formula, symmetry, case, theory, result
Gd2GeO5, Pnma, -, DFT-r2SCAN, "high-frequency edge of the phonon DOS 824 1/cm; ωLO,max at Γ 824 1/cm; average phonon frequency 340 1/cm; Debye temperature ΘD based on the mean phonon frequency ⟨ω⟩ 653 K; maximum phonon gap 36 1/cm; ZPE 63.3 meV/atom"
Ga2Te2Se, Cc, electrons, r²SCAN with spin–orbit coupling, Seebeck coefficient α for a doping density of 1e+18/cm³ at 600 K -581 μV/K; Seebeck coefficient α for a doping density of 1e+19/cm³ at 600 K -389 μV/K; Seebeck coefficient α for a doping density of 1e+20/cm³ at 600 K -234 μV/K; Seebeck coefficient α for a doping density of 1e+21/cm³ at 600 K -115 μV/K